DFT results

We ran vdW-DF2 on SiF2 on θ = 0.25 ML O (hcp hollows, 2×2) on Ru(0001) (molecular adsorption, coverage 0.99 nm⁻²) (remark: not checked against measurements; a bond of the surface opens) and found that its adsorption energy, defined as E(adsorbate/surface) − E(surface) − E(free adsorbate) is -2.04 eV. We ran vdW-DF2 on ZrCl4 on clean Pt(111) (molecular adsorption, coverage 0.94 nm⁻²) (remark: the same calculation in r2SCAN+rVV10 missed its lab check) and found that its adsorption energy, defined as E(adsorbate/surface) − E(surface) − E(free adsorbate) is -0.90 eV. When HexSH adsorbed on hydroxylated anatase TiO2(001), with 4.7 terminal OH per nm² (molecular adsorption, coverage 0.78 nm⁻²) is calculated with RPBE-D3//r²SCAN+rVV10 (remark: not checked against measurements; the real surface's reconstruction is left out), the adsorption energy, defined as E(adsorbate/surface) − E(surface) − E(free adsorbate) is -0.84 eV. We ran RPBE-D3//r²SCAN+rVV10 on SOCl2 on freestanding 1L-MoS2 (molecular adsorption, coverage 0.72 nm⁻²) (remark: not checked against measurements) and found that its adsorption energy, defined as E(adsorbate/surface) − E(surface) − E(free adsorbate) is -0.36 eV.